Simulation summary

GGA-PBEsol predicts that InGaAlAs3 (Imm2) has a formation energy of -0.30 eV/atom. In experiments on ZrN (Fm-3m), the formation enthalpy is -87 kcal/mol, or -1.89 eV/atom (298 K). GGA-PBE gives ZrN (P6_3/mmc) (remark: doubtful) a formation energy of -1.71 eV/atom. GGA-PBEsol gives ordered VMoGe1.5Si2.5 (Amm2) a formation energy of -0.42 eV/atom. PBE+U gives EuRh3Ge7 (R-3c) a formation energy of -0.47 eV/atom. PET-OMat-S (machine-learned potential) gives Na4HgAs2 (R-3m) a formation energy of -0.41 eV/atom. GGA-PBE gives Au3VSe3S (R3m) a formation energy of -0.28 eV/atom. PET-MAD-S 1.6 (machine-learned potential) predicts that PbCdSe2 (Pmn2_1) has a formation energy of -0.63 eV/atom. SevenNet-l3i5 (machine-learned potential) predicts that Mg3Cd3S5Se (P3m1) has a formation energy of -1.00 eV/atom. DFT-LDA gives Ta2Si2CGe3 (Cmm2) a formation energy of 0.20 eV/atom. r2SCAN+rVV10 gives PbSrZrSnO6 (F-43m) a formation energy of -2.65 eV/atom. GGA-PBE gives ordered Zn0.5Hg0.5Se0.25Te0.75 (Pmm2) a formation energy of -0.32 eV/atom. MACE-MPA-0+D3(BJ) (machine-learned potential) predicts that Zn5C2Te (P-62m) has a formation energy of 0.45 eV/atom. DFT-LDA predicts that Cr2F5 (C2/c) has a formation energy of -2.49 eV/atom. GGA-PBEsol predicts that CsPd2O3 (R-3m) has a formation energy of -0.86 eV/atom. GGA-PBEsol predicts that TiPt2NiSi4 (Pm) (remark: doubtful: it includes the strain energy of another functional's geometry) has a formation energy of -0.60 eV/atom. GGA-PBEsol gives MnCoAs (P4/nmm) a formation energy of -0.23 eV/atom. PET-OMat-S (machine-learned potential) gives NbTi2Al6 (C222) a formation energy of -0.16 eV/atom. GGA-PBEsol predicts that ordered In0.75Ga0.25As0.25Sb0.75 (Pmm2) has a formation energy of -0.09 eV/atom. GGA-PBEsol gives Zr3NbTi4Si8 (Pmm2) (remark: doubtful: it includes the strain energy of another functional's geometry) a formation energy of -0.57 eV/atom. In the lab, FeCl2 (R-3m) shows a formation enthalpy of -342.3 kJ/mol, or -1.183 eV/atom (298 K). r2SCAN+rVV10 gives FeCl2 (Fm-3m) (remark: not the ground state; doubtful: it includes the strain energy of another functional's geometry) a formation energy of -0.70 eV/atom. GGA-PBE predicts that Ni6BSi2 (P-62m) has a formation energy of -0.48 eV/atom. GGA-PBE predicts that GaAl2BSb4 (P3m1) has a formation energy of 0.11 eV/atom. GGA-PBE predicts that PdNiGeSi (P4mm) has a formation energy of -0.29 eV/atom. PET-MAD-S 1.6+D3(BJ) (machine-learned potential) gives ordered In0.25Ga0.75Se (P3m1) a formation energy of -0.67 eV/atom.